{"compound": "BaSb2O6", "space_group": "Pbam, no. 55", "method": "LAK", "directionally averaged hole effective mass (harmonic mean) [m_e]": 1.504}